## a-Y₂O₃/a-SiO₂ interface with a nearby oxygen vacancy, 5.6 Å deep in the a-SiO₂ layer measured from interface 1, bonded to 2 Si
r2SCAN meta-GGA results
remark: one site in one model; includes a wider rearrangement of the stack; an unsure charge correction; the same calculation in HSE06 missed its lab check
(+2/0) charge transition level above the VBM of amorphous Y₂O₃: 0.96 eV